{"formula": "180° domain wall on (100) in ferroelectric orthorhombic Pca2_1 HfO2 with Y substituted for Hf at the wall", "case": "tetragonal order retained and polar layers in registry across the DW, defect charge -1, site (0, 0, 0) of the nonpolar reference cell, 1 defect/51 Å² of DW", "xc": "PBEsol on r²SCAN+rVV10 geometries", "remark": "not checked against measurements; the fixed cell favours places midway through a step; uncorrected for its images' field, which can attract the wall", "domain-wall binding energy of the defect (positive = bound) [eV]": 0.068}
{"formula": "a vacancy of O at the 180° domain wall on (010) in polar orthorhombic (Pca21) HfO2", "case": "with the tetragonal pattern reversed and the polar layers in register, which is locally Pbca, charge +2, defect at (0.25, 0.75, 0.25) of the non-polar parent's cell, 3-fold O site, one defect per 106 Å² of wall", "xc": "PBEsol on r²SCAN+rVV10 geometries", "remark": "not checked against measurements; uncorrected for its images' field, which can attract the wall", "domain-wall binding energy of the defect (positive = bound) [eV]": -0.002, "absolute value of the defect energy difference between the two domains [eV]": 0.001}
{"formula": "Hf in place of Zr at the 180° domain wall on (010) in polar orthorhombic (Pca21) Hf0.5Zr0.5O2", "case": "with the tetragonal pattern reversed and the polar layers in register, which is locally Pbca, cations ordered in planes that alternate along c, charge 0, defect at (0.5, 0, 0.5) of the non-polar parent's cell, one defect per 53 Å² of wall", "xc": "LDA on r²SCAN+rVV10 geometries", "remark": "not checked against measurements", "domain-wall binding energy of the defect (positive = bound) [eV]": 0.005, "absolute value of the defect energy difference between the two domains [eV]": 0.000}